Relaxed structures from a DFT study of Fe on Ga's site at the Ga core of the 30° Shockley partial in GaSb (F-43m)

They can include metastable forms and reference structures, such as a clean host or a free molecule. Learned potentials proposed many of the starting structures, and made any amorphous part.

The defect in the dipole's cell (FeGa287Sb288, charge -1, net moment 4 μB), relaxed in r2SCAN:
576
Lattice="23.1983 -21.2788 1.0439 21.9976 21.2788 -0.9209 0 0 17.3492" pbc="T T T"
Sb 13.517 10.184 -0.386
Ga 31.077 11.063 -0.31
Sb 18.607 6.639 -0.195
Sb 26.135 6.62 -0.157
Ga 21.119 7.512 -0.159
Ga 28.632 7.497 -0.212
Sb 21.088 10.167 -0.176
Sb 28.595 10.151 -0.223
Ga 23.596 11.046 -0.169
Ga 16.044 11.057 -0.25
Sb 16.069 13.72 -0.223
Ga 26.094 14.587 -0.164
Sb 23.713 3.084 -0.071
Ga 18.675 3.986 -0.122
Ga 26.21 3.966 -0.093
Sb 23.594 13.703 -0.134
Ga 18.592 14.599 -0.147
Sb 26.121 17.244 -0.088
Sb 18.655 17.256 -0.06
Ga 21.178 18.154 -0.031
Ga 23.829 0.431 0.061
Ga 16.461 0.452 0.061
Sb 14.019 -0.48 0.15
Ga 14.036 -3.143 0.305
Ga 29.07 -3.094 0.276
Sb 31.693 -7.499 0.437
Ga 11.61 -6.828 0.501
Ga 34.209 -6.547 0.54
Sb 11.628 -4.214 0.508
Sb 34.237 -3.866 0.452
Sb 9.079 -7.583 0.641
Ga 6.608 -3.13 0.771
Ga 36.806 -3.03 0.892
Sb 6.65 -0.451 0.931
Ga 4.214 0.481 1.042
Sb 44.597 -0.458 1.178
Ga 42.118 0.442 1.243
Sb 36.946 -0.393 1.277
Sb 4.566 3.123 1.301
Ga 7.121 3.991 1.372
Sb 7.179 6.652 1.477
Ga 37.299 4.078 1.609
Sb 37.368 6.71 1.652
Ga 9.716 7.505 1.691
Sb 12.361 3.047 1.831
Sb 34.872 3.135 1.839
Ga 32.368 7.558 1.804
Sb 32.343 10.198 1.829
Ga 12.255 11.105 1.754
Sb 14.812 6.639 1.864
Sb 29.894 6.625 1.945
Sb 17.312 10.179 1.934
Sb 10.368 -0.673 2.003
Ga 14.868 3.979 1.951
Ga 29.965 3.965 2.019
Sb 22.378 6.624 2.019
Ga 17.332 7.52 1.958
Ga 24.881 7.501 2.011
Sb 24.845 10.155 1.996
Ga 27.345 11.034 1.954
Ga 19.829 11.055 1.99
Sb 19.841 13.712 2.025
Sb 27.333 13.686 1.984
Ga 22.351 14.596 2.045
Sb 19.945 3.093 2.071
Sb 27.473 3.084 2.077
Ga 22.449 3.97 2.084
Sb 22.402 17.253 2.13
Ga 24.908 18.151 2.109
Sb 25.132 -0.454 2.219
Sb 32.594 -0.401 2.229
Ga 20.097 0.444 2.246
Ga 27.626 0.429 2.183
Ga 22.761 -17.268 2.342
Sb 17.61 -0.448 2.291
Ga 12.735 0.44 2.263
Sb 20.261 -18.168 2.373
Sb 22.83 -14.612 2.425
Ga 25.339 -13.726 2.438
Ga 22.831 -6.637 2.44
Sb 22.772 -3.984 2.372
Ga 17.754 -3.101 2.396
Ga 25.275 -3.105 2.379
Ga 17.855 -13.697 2.489
Sb 25.365 -11.069 2.471
Sb 17.858 -11.049 2.518
Ga 20.353 -10.17 2.47
Ga 27.879 -10.187 2.519
Sb 20.33 -7.518 2.455
Sb 27.873 -7.53 2.494
Ga 15.313 -6.661 2.535
Sb 15.273 -4.006 2.482
Sb 30.356 -3.983 2.482
Ga 32.855 -3.022 2.541
Ga 30.387 -6.638 2.579
Ga 10.337 -3.263 2.614
Fe 34.907 0.65 2.57
Sb 32.941 -11.094 2.686
Ga 12.85 -10.224 2.66
Sb 12.835 -7.58 2.693
Sb 35.473 -7.495 2.743
Ga 7.827 -6.715 2.827
Sb 7.842 -4.071 2.885
Ga 38.007 -6.644 2.977
Ga 8.112 0.455 2.991
Sb 38.058 -3.986 3.057
Ga 40.602 -3.117 3.158
Sb 3.052 -0.459 3.215
Ga 0.579 0.454 3.28
Sb 40.848 -0.459 3.383
Ga 38.361 0.406 3.431
Sb 8.432 3.07 3.526
Sb 38.53 3.093 3.714
Ga 36.111 7.555 3.841
Ga 10.999 3.888 3.923
Sb 10.995 6.578 3.893
Ga 33.655 4.135 3.974
Sb 33.596 6.753 3.977
Ga 13.516 7.506 4.006
Sb 13.517 10.184 3.951
Ga 31.096 11.052 4.023
Sb 18.601 6.631 4.143
Ga 28.643 7.51 4.117
Sb 28.601 10.162 4.112
Ga 16.04 11.068 4.09
Sb 16.058 13.734 4.118
Sb 16.153 3.092 4.163
Sb 31.222 3.079 4.174
Ga 18.669 3.975 4.219
Ga 26.212 3.965 4.239
Sb 26.146 6.621 4.176
Ga 21.114 7.509 4.179
Sb 21.089 10.166 4.16
Ga 23.598 11.047 4.168
Sb 23.605 13.706 4.2
Ga 18.582 14.603 4.195
Ga 26.11 14.593 4.171
Sb 26.158 17.253 4.245
Sb 23.718 3.086 4.263
Sb 18.636 17.26 4.283
Ga 21.155 18.154 4.311
Sb 28.791 -0.461 4.414
Sb 21.394 -0.449 4.401
Ga 16.294 0.448 4.429
Ga 23.881 0.435 4.38
Ga 31.264 0.394 4.358
Sb 23.997 -18.161 4.504
Ga 26.517 -17.261 4.521
Ga 21.51 -3.102 4.531
Sb 13.793 -0.475 4.544
Ga 19.01 -17.275 4.56
Sb 19.081 -14.615 4.639
Sb 26.593 -14.604 4.61
Ga 21.578 -13.725 4.603
Sb 21.597 -11.067 4.636
Ga 24.102 -10.184 4.636
Sb 24.085 -7.528 4.619
Ga 26.595 -6.652 4.648
Ga 19.075 -6.643 4.626
Sb 19.018 -3.99 4.563
Sb 26.542 -3.998 4.572
Ga 14.01 -3.124 4.645
Ga 29.049 -3.104 4.611
Ga 29.117 -13.723 4.678
Sb 29.155 -11.06 4.702
Ga 16.603 -10.182 4.699
Sb 16.582 -7.532 4.689
Sb 14.119 -11.089 4.795
Ga 31.68 -10.174 4.827
Sb 31.696 -7.5 4.772
Ga 11.547 -6.653 4.846
Sb 34.237 -3.875 4.77
Ga 34.216 -6.554 4.875
Sb 11.524 -3.981 4.86
Sb 9.073 -7.577 4.978
Ga 6.669 -3.143 5.101
Ga 34.767 0.69 5.083
Ga 36.805 -3.052 5.222
Sb 6.918 -0.476 5.208
Ga 4.418 0.453 5.332
Sb 44.5 -0.456 5.541
Sb 37.112 -0.426 5.632
Ga 42.018 0.449 5.61
Sb 4.595 3.111 5.626
Ga 7.136 3.983 5.69
Sb 7.191 6.647 5.801
Ga 37.327 4.041 5.908
Sb 37.356 6.684 5.987
Ga 9.723 7.504 6.022
Sb 34.86 3.17 6.092
Ga 12.256 11.105 6.092
Sb 12.323 3.029 6.188
Sb 14.8 6.622 6.206
Ga 32.363 7.564 6.178
Sb 32.342 10.203 6.185
Ga 14.848 3.956 6.296
Ga 29.951 3.976 6.314
Sb 29.886 6.633 6.284
Ga 17.323 7.51 6.295
Ga 24.884 7.499 6.343
Sb 17.31 10.171 6.266
Sb 24.845 10.153 6.332
Ga 19.828 11.049 6.324
Ga 27.344 11.028 6.292
Sb 27.328 13.68 6.328
Sb 19.951 3.093 6.406
Sb 27.463 3.085 6.417
Ga 22.453 3.97 6.42
Sb 22.381 6.624 6.353
Sb 19.845 13.707 6.355
Ga 22.356 14.595 6.375
Ga 24.918 18.157 6.431
Sb 32.717 -0.381 6.48
Ga 20.125 0.443 6.543
Sb 22.412 17.253 6.453
Sb 17.644 -0.453 6.561
Sb 25.087 -0.459 6.59
Ga 27.564 0.43 6.569
Sb 20.241 -18.165 6.715
Ga 22.749 -17.267 6.684
Sb 22.764 -3.99 6.716
Ga 17.756 -3.106 6.72
Ga 25.266 -3.111 6.72
Sb 22.824 -14.61 6.765
Ga 17.845 -13.712 6.822
Ga 25.333 -13.718 6.777
Sb 25.366 -11.061 6.808
Ga 20.347 -10.178 6.811
Sb 20.323 -7.524 6.8
Sb 27.882 -7.52 6.831
Ga 22.824 -6.644 6.782
Sb 15.276 -4.01 6.802
Sb 30.371 -3.963 6.814
Ga 12.57 0.424 6.763
Sb 17.85 -11.06 6.859
Ga 27.883 -10.179 6.859
Ga 15.319 -6.664 6.86
Ga 30.401 -6.624 6.911
Ga 32.884 -3.015 6.861
Sb 32.944 -11.096 7.021
Ga 12.85 -10.226 6.961
Sb 12.838 -7.584 6.958
Sb 35.472 -7.496 7.083
Ga 10.308 -3.259 7.139
Ga 7.821 -6.726 7.17
Ga 37.999 -6.632 7.326
Sb 7.819 -4.086 7.258
Sb 38.037 -3.967 7.416
Ga 40.585 -3.11 7.505
Sb 3.105 -0.451 7.472
Ga 0.627 0.456 7.549
Ga 7.942 0.481 7.495
Sb 10.293 -0.666 7.75
Sb 40.756 -0.447 7.775
Ga 38.255 0.475 7.885
Sb 8.395 3.093 7.882
Sb 38.504 3.135 8.075
Sb 10.986 6.585 8.235
Ga 36.107 7.56 8.177
Ga 10.978 3.899 8.272
Ga 33.648 4.01 8.3
Sb 33.621 6.667 8.313
Ga 13.511 7.507 8.344
Sb 13.518 10.184 8.287
Ga 16.044 11.06 8.422
Ga 31.079 11.061 8.362
Sb 16.07 13.725 8.445
Sb 16.172 3.09 8.499
Sb 31.179 3.118 8.502
Sb 18.609 6.638 8.478
Sb 26.135 6.62 8.517
Ga 21.121 7.511 8.515
Ga 28.632 7.499 8.46
Sb 21.09 10.167 8.497
Sb 28.595 10.152 8.452
Ga 23.597 11.045 8.505
Sb 23.595 13.702 8.538
Ga 18.595 14.6 8.525
Ga 26.095 14.586 8.509
Ga 31.38 0.471 8.601
Sb 23.713 3.083 8.605
Ga 18.676 3.985 8.552
Ga 26.209 3.966 8.579
Sb 26.122 17.243 8.585
Sb 18.658 17.257 8.606
Ga 21.181 18.154 8.639
Sb 28.892 -0.449 8.715
Ga 23.826 0.43 8.739
Ga 16.463 0.452 8.736
Sb 24.009 -18.161 8.83
Ga 26.529 -17.263 8.845
Sb 14.02 -0.48 8.825
Sb 21.336 -0.45 8.754
Ga 19.008 -17.272 8.907
Sb 26.599 -14.606 8.937
Ga 21.575 -13.725 8.943
Sb 19.002 -3.987 8.903
Sb 26.551 -3.988 8.908
Ga 21.496 -3.102 8.871
Ga 29.064 -3.099 8.946
Sb 19.074 -14.613 8.979
Ga 29.125 -13.734 9.008
Sb 21.599 -11.067 8.974
Sb 29.157 -11.067 9.037
Ga 16.591 -10.186 9.037
Ga 24.105 -10.181 8.975
Sb 16.565 -7.533 9.03
Sb 24.093 -7.525 8.956
Ga 19.059 -6.642 8.966
Ga 26.604 -6.644 8.983
Ga 14.037 -3.143 8.979
Sb 14.094 -11.068 9.131
Sb 31.691 -7.502 9.11
Sb 34.224 -3.877 9.114
Ga 31.68 -10.178 9.162
Ga 11.61 -6.828 9.175
Ga 34.21 -6.56 9.212
Sb 11.628 -4.214 9.183
Sb 9.079 -7.585 9.315
Ga 6.609 -3.13 9.444
Ga 36.773 -3.028 9.589
Sb 6.653 -0.452 9.603
Ga 4.218 0.482 9.711
Sb 44.597 -0.457 9.844
Ga 42.118 0.445 9.898
Sb 36.923 -0.381 10.049
Sb 4.568 3.123 9.973
Ga 7.122 3.991 10.045
Sb 7.18 6.652 10.151
Ga 37.316 4.048 10.29
Sb 37.352 6.689 10.329
Ga 9.717 7.504 10.366
Ga 12.257 11.102 10.428
Sb 12.362 3.047 10.506
Sb 34.829 3.221 10.511
Sb 14.813 6.638 10.538
Ga 32.363 7.565 10.481
Sb 32.341 10.204 10.506
Ga 14.868 3.979 10.625
Sb 29.89 6.632 10.623
Ga 17.333 7.519 10.63
Sb 17.314 10.177 10.604
Ga 27.345 11.034 10.629
Sb 10.368 -0.673 10.677
Sb 19.945 3.093 10.746
Ga 29.956 3.975 10.696
Sb 22.378 6.625 10.694
Ga 24.882 7.501 10.687
Sb 24.846 10.156 10.671
Ga 19.831 11.053 10.662
Sb 19.844 13.711 10.696
Sb 27.333 13.687 10.659
Ga 22.354 14.595 10.718
Sb 32.513 -0.435 10.843
Sb 27.468 3.086 10.755
Ga 22.449 3.971 10.76
Sb 22.405 17.252 10.8
Ga 24.911 18.151 10.781
Sb 25.126 -0.455 10.902
Ga 12.736 0.44 10.937
Ga 20.096 0.444 10.924
Ga 27.618 0.432 10.869
Sb 20.261 -18.168 11.045
Ga 22.763 -17.267 11.014
Sb 22.769 -3.987 11.049
Sb 17.609 -0.448 10.966
Sb 22.831 -14.611 11.099
Ga 25.341 -13.725 11.111
Sb 25.367 -11.066 11.145
Ga 20.347 -10.177 11.146
Sb 20.326 -7.524 11.13
Ga 22.827 -6.641 11.116
Ga 17.753 -3.101 11.071
Ga 25.272 -3.107 11.056
Ga 17.845 -13.712 11.165
Sb 17.85 -11.06 11.193
Ga 27.882 -10.185 11.193
Sb 27.876 -7.526 11.169
Ga 15.313 -6.661 11.21
Sb 15.272 -4.006 11.157
Sb 30.353 -3.978 11.159
Ga 32.866 -3.053 11.215
Ga 12.85 -10.224 11.336
Ga 30.393 -6.637 11.253
Ga 10.337 -3.262 11.288
Ga 34.811 0.706 11.35
Sb 32.942 -11.095 11.36
Sb 12.834 -7.58 11.368
Sb 35.478 -7.499 11.416
Ga 7.827 -6.714 11.5
Ga 38.012 -6.65 11.648
Sb 7.842 -4.07 11.559
Sb 38.067 -3.989 11.728
Ga 8.111 0.454 11.665
Ga 40.616 -3.124 11.83
Sb 3.06 -0.459 11.884
Ga 0.59 0.456 11.943
Sb 40.892 -0.469 12.054
Ga 38.42 0.393 12.141
Sb 8.433 3.07 12.2
Sb 38.541 3.083 12.401
Ga 36.114 7.553 12.522
Ga 10.999 3.887 12.597
Sb 10.995 6.577 12.568
Sb 13.518 10.183 12.626
Ga 33.636 4.165 12.681
Sb 33.591 6.775 12.661
Ga 13.516 7.505 12.68
Ga 31.094 11.056 12.7
Sb 16.153 3.093 12.838
Sb 18.601 6.632 12.818
Ga 28.641 7.512 12.798
Sb 21.089 10.166 12.835
Sb 28.601 10.165 12.789
Ga 23.598 11.048 12.843
Ga 16.043 11.059 12.76
Sb 16.064 13.723 12.786
Ga 26.109 14.594 12.846
Sb 23.718 3.087 12.94
Sb 31.216 3.089 12.852
Ga 18.668 3.976 12.894
Ga 26.213 3.966 12.92
Sb 26.145 6.622 12.854
Ga 21.114 7.509 12.854
Sb 23.605 13.707 12.875
Ga 18.588 14.596 12.868
Sb 26.157 17.254 12.92
Ga 31.291 0.406 13.034
Sb 18.646 17.252 12.956
Ga 21.164 18.151 12.983
Sb 28.814 -0.453 13.089
Sb 21.392 -0.449 13.078
Ga 16.292 0.448 13.105
Ga 23.879 0.436 13.063
Sb 24.001 -18.159 13.175
Ga 19.021 -17.274 13.236
Ga 26.521 -17.259 13.193
Sb 19.017 -3.991 13.237
Sb 26.546 -3.993 13.247
Ga 21.508 -3.102 13.207
Sb 13.791 -0.474 13.219
Sb 19.082 -14.615 13.314
Sb 26.595 -14.603 13.284
Ga 21.58 -13.725 13.277
Sb 21.597 -11.066 13.311
Ga 24.103 -10.182 13.31
Sb 24.088 -7.526 13.294
Ga 19.074 -6.644 13.301
Ga 26.598 -6.648 13.323
Ga 14.009 -3.124 13.32
Ga 29.056 -3.099 13.295
Ga 29.119 -13.722 13.352
Sb 29.157 -11.058 13.377
Ga 16.603 -10.183 13.374
Sb 16.581 -7.533 13.364
Sb 31.699 -7.497 13.447
Sb 14.119 -11.09 13.47
Ga 31.683 -10.173 13.501
Ga 11.547 -6.651 13.521
Ga 34.222 -6.559 13.547
Sb 11.523 -3.98 13.535
Sb 34.248 -3.876 13.451
Sb 9.072 -7.574 13.653
Ga 6.669 -3.143 13.776
Ga 36.824 -3.077 13.904
Sb 6.918 -0.476 13.882
Ga 34.91 0.702 13.868
Ga 4.417 0.454 14.007
Sb 44.53 -0.46 14.207
Sb 37.207 -0.461 14.337
Ga 42.059 0.45 14.277
Sb 4.594 3.112 14.301
Ga 7.136 3.983 14.364
Sb 7.191 6.647 14.476
Ga 37.353 4.048 14.596
Sb 37.365 6.69 14.667
Ga 9.723 7.503 14.696
Sb 34.88 3.2 14.775
Ga 12.256 11.105 14.766
Sb 12.322 3.029 14.863
Sb 14.8 6.622 14.881
Ga 32.36 7.573 14.866
Sb 17.309 10.17 14.942
Sb 32.34 10.21 14.862
Ga 14.848 3.955 14.97
Ga 29.957 3.973 15.009
Sb 22.38 6.625 15.029
Sb 29.888 6.632 14.962
Ga 17.323 7.509 14.97
Ga 24.883 7.501 15.02
Sb 24.844 10.154 15.007
Ga 19.828 11.048 15
Ga 27.343 11.03 14.969
Sb 19.845 13.706 15.033
Sb 27.327 13.681 15.004
Sb 32.765 -0.37 15.137
Sb 19.95 3.094 15.081
Sb 27.468 3.085 15.096
Ga 22.452 3.971 15.096
Ga 22.356 14.595 15.051
Sb 22.411 17.253 15.131
Ga 24.918 18.157 15.107
Sb 17.642 -0.452 15.236
Ga 20.122 0.444 15.218
Sb 25.102 -0.456 15.264
Ga 27.585 0.431 15.252
Sb 20.253 -18.164 15.389
Ga 22.757 -17.263 15.356
Sb 22.828 -14.607 15.439
Sb 22.767 -3.987 15.39
Ga 17.756 -3.105 15.395
Ga 25.269 -3.108 15.396
Ga 12.568 0.424 15.438
Ga 17.853 -13.707 15.499
Ga 25.337 -13.714 15.451
Sb 17.854 -11.057 15.533
Sb 25.37 -11.057 15.483
Ga 20.35 -10.175 15.486
Ga 27.887 -10.174 15.533
Sb 20.325 -7.522 15.474
Sb 27.889 -7.513 15.506
Ga 15.319 -6.664 15.535
Ga 22.826 -6.641 15.457
Sb 15.275 -4.01 15.476
Sb 30.385 -3.951 15.493
Ga 32.907 -3.009 15.547
Ga 12.849 -10.223 15.635
Sb 12.838 -7.582 15.631
Ga 30.409 -6.615 15.588
Sb 32.943 -11.096 15.696
Sb 35.471 -7.496 15.761
Ga 7.82 -6.725 15.846
Ga 10.306 -3.258 15.814
Sb 7.817 -4.085 15.933
Ga 38.007 -6.657 15.995
Sb 38.056 -4 16.086
Sb 3.107 -0.451 16.15
Ga 40.597 -3.12 16.178
Ga 0.629 0.456 16.231
Ga 7.939 0.481 16.171
Sb 10.291 -0.666 16.426
Sb 40.82 -0.459 16.434
Ga 38.349 0.466 16.574
Sb 8.393 3.093 16.557
Sb 38.522 3.134 16.761
Ga 10.977 3.899 16.947
Sb 10.985 6.585 16.91
Ga 36.111 7.567 16.855
Ga 33.676 4.004 17.03
Sb 33.63 6.662 16.984
Ga 13.51 7.507 17.019
Sb 16.171 3.09 17.174
Sb 31.203 3.104 17.182
Ga 31.446 0.457 17.324
Sb 21.339 -0.449 17.426
Sb 28.931 -0.444 17.388
Sb 24.009 -18.16 17.506
Ga 26.529 -17.263 17.52
Ga 21.497 -3.101 17.545
Ga 19.017 -17.268 17.58
Sb 26.599 -14.606 17.612
Ga 21.58 -13.722 17.617
Sb 21.603 -11.064 17.649
Ga 24.107 -10.178 17.649
Sb 24.096 -7.522 17.63
Ga 19.06 -6.64 17.64
Sb 19.003 -3.986 17.577
Sb 26.557 -3.984 17.58
Sb 19.082 -14.609 17.655
Ga 29.125 -13.732 17.683
Sb 29.157 -11.066 17.712
Ga 16.593 -10.184 17.711
Sb 16.566 -7.531 17.704
Ga 26.606 -6.64 17.658
Sb 14.096 -11.062 17.804
Ga 31.681 -10.175 17.837
